- Ge$_{3}$Lu$_{4}$S$_{4}$Si [No. 121]: r²SCAN+SOC N(E) within ~0.4 eV of E$_{F}$ 0.258 states/eV per atom, ΔE$_{mix}$ vs. P4/nmm LuGeS and P4/nmm LuSiS 2.813 meV atom⁻¹
- C$_{6}$NbSi$_{5}$ [No. 156]: r2SCAN N(E) within ~0.4 eV of E$_{F}$ 0.213 states/eV per atom